Calculated properties

mTASK run on monoclinic Rb2AuAgS2 (C2/m) finished: electron effective mass = 0.54 m_e